Simulation summary

crystal	space group	theory	result
Li<sub>3</sub>Ge<sub>4</sub>Br<sub>11</sub>	#5	r²SCAN+D4	density 3.91 g cm⁻³
Al<sub>2</sub>La<sub>5</sub>Ca	#38	r2SCAN	mean atomic volume 31 Å3/atom
NiGaAl	F-43m	r2SCAN	density 5.81 g cm⁻³; formation energy with respect to competing phases 80 meV per atom; cohesive energy (E<sub>coh</sub>) 4.09 eV per atom; N(E<sub>F</sub>) 0.40 per eV per atom
ScCsO<sub>2</sub>	#33	r2SCAN	density 4.14 g cm⁻³; formation energy with respect to competing phases -20 meV per atom; cohesive energy (E<sub>coh</sub>) 5.52 eV per atom